First-principles data

| Formula | Space group | System | Method | Remark | Result |
|---|---|---|---|---|---|
| CoRh3 | P63/mmc, No. 194 | neutral antisite Rh on the Co sublattice, 24-site supercell, μ_Co at the Co-rich limit | DFT-r2SCAN | - | defect formation energy 0.32 eV |
| Mo2CrS2Se4 | P3m1 | As substituting for Se (site 2 of 4), 1 in 16 | CAM-B3LYP | doubtful: the moment doesn't fit the electron count, so bands are partly filled on this k-mesh | computed gap between filled and empty levels 0.000 eV; net spin moment of the cell 7.5 μB; largest spin moment on one atom 2.708 μB |
| GaI5Na4 (1 0 0) | C2/m, No. 12 | 13.1-Å-thick slab | DFT-HSE06 | - | computed band gap 3.58 eV |
| As5In6N | Cm, No. 8 | neutral As vacancy defect (site 2 of 3), 36 atoms per supercell, pure elements as reference | DFT-r2SCAN | - | defect formation energy 2.24 eV |
| BaInSb | Pnma, No. 62 | Bi on the Sb site, 1 in every 8 substituted | PBE0 | - | computed gap between filled and empty levels 0.000 eV |
| BCrW | Immm, No. 71 | - | DFT-r2SCAN | - | computed band gap 0.00 eV |
| CsO8S2V | P-3, No. 147 | neutral interstitial Li atom, 36 atoms/cell | DFT-r2SCAN | - | net spin moment of the cell 7 μB; largest spin moment on one atom 1.917 μB |
| Ir2Si | Pnma | (100) surface, 10.5 Å film | DFT-HSE06 | - | density of states within about 0.2 eV of the Fermi level 0.403 states/eV per atom |
| EuI2 | Pnma, No. 62 | - | HISS | - | computed band gap 3.68 eV |
| CoGeIrMn | F-43m, No. 216 | - | PET-OMat-S (machine-learned potential) | - | energy of formation -0.24 eV per atom |
| SiW2 | P-31m, No. 162 | - | DFT-r2SCAN | - | volume 17.7 Å³ per atom |
| C6HfTa5 | P-3m1, No. 164 | neutral Ta vacancy defect (site 2 of 3), 48 atoms per supercell, pure elements as reference | PET-MAD-S 1.6 (machine-learned potential) | - | defect formation energy 4.20 eV |
| HfZr2Pd | P4/mmm | Cu substituting for Pd, 1 in 8 | DFT-HSE06 | doubtful: it includes the strain energy of another functional's geometry | substitution energy 1.23 eV |
| Ba3F3Se | R-3, No. 148 | Te on the Se site, 1 in every 4 substituted | CAM-B3LYP | doubtful | computed widest gap near the Fermi level 3.236 eV |
| Gd2Pd4SiGe3 | Amm2 | - | SevenNet-0 (machine-learned potential) | - | energy of formation -0.87 eV per atom |
| CuMnZn6 | P4/mmm, No. 123 | - | DFT-PBEsol | - | density of states within about 0.4 eV of the Fermi level 0.362 states/eV per atom; spin polarisation near the Fermi level -24.29 %; largest spin moment on one atom 3.001 μB |